DFT results

According to PBEsol + Landauer transport, the Sn-doped Σ13 (510)[001] symmetric tilt grain boundary of bcc Mo (Mo-site substitution, solute areal density 1.32 nm⁻²) (remark: the same calculation in r2SCAN missed its lab check on pure metals' clean boundaries; may not be converged) has a RA_doped − RA_clean of 0.193 fΩ m², an area-normalized resistance of 0.753 fΩ m², an average probability of electron reflection of 48.9 % and an area-normalised Landauer conductance, G/A of 0.6496 ×10¹⁵ S/m².
At the LAK + Landauer transport level, an H interstitial at the Σ3 (112)[1-10] symmetric tilt grain boundary of CsCl-type NiAl (with 2.49 solute atoms per square nanometre) (remark: the same calculation in r2SCAN missed its lab check on pure metals' clean boundaries) shows a RA_doped − RA_clean of 0.021 fΩ m², an area-normalized resistance of 0.327 fΩ m², an average probability of electron reflection of 25.4 % and an area-normalised Landauer conductance, G/A of 0.7789 ×10¹⁵ S/m².